Calculated properties

The (010) surface of GeSi2N4 [P21/m] (7.4 Å film) was studied in LDA, where its ionization energy equals 6.21 eV.
Within PBEsol, the (010) surface plane of γ-Y₂Si₂O₇ (film thickness 5.4 Å) is found to have an ionization energy of 6.24 eV.
Within LDA+U, the (100) surface plane of TiGeO₄ [Pmn2₁] (film thickness 4.4 Å) is found to have an ionization energy of 6.64 eV.
Within HSE06@PBE, a 2D form of B₄N₃P [R3̄m] (layer count 2) is found to have an ionization energy of 6.74 eV.
The (001) surface of CdHfO3 [C2/m] (7.1 Å film) was studied in r2SCAN, where its ionization energy equals 6.44 eV.
Within PBEsol, the (11-20) surface of GaAl3P3As [R3m] (7.8 Å film) is found to have an ionization energy of 5.52 eV.
Within PBE+D3(BJ), the (112̄0) surface plane of CdZnTe₂ [P3m1] (film thickness 4.5 Å) is found to have an ionization energy of 5.54 eV.
The (010) surface plane of InAl₂P₃ [Imm2] (film thickness 11.9 Å) was studied in r2SCAN, where its ionization energy equals 5.79 eV.
Within PBE0@PBE, a 2D form of Sb₄Se₅S is found to have an ionization energy of 6.02 eV.
Within PBEsol, the (112̄0) surface plane of SnGe₃ [P3m1] (H-terminated 4.2 Å slab) is found to have an ionization energy of 5.34 eV.
Within HSE06@PBE, the (010) surface of CdZn2SSe2 [Cm] (4.1 Å film) is found to have an ionization energy of 6.60 eV.
The (010) surface of orthorhombic MgSiN2 [Pna21] (16.2 Å film) was studied in PW91, where its ionization energy equals 5.52 eV.
Within PBE, a (010) film of InI (about 12 Å thick) is found to have an ionization energy of 4.41 eV.
A 2D form of PtSe₂ was studied in revPBE, where its ionization energy equals 5.62 eV.
Within MS2, the (001) surface plane of LiF (film thickness 9.8 Å) is found to have an ionization energy of 7.88 eV. Measurements on LiF (Fm-3m) find an ionisation energy of 12 eV (approximate value, top of F 2p valence band).
Within r²SCAN+D3(BJ), a 2D form of Sn₃Se₄S₂ [P1̄] (layer count 2) is found to have an ionization energy of 6.50 eV.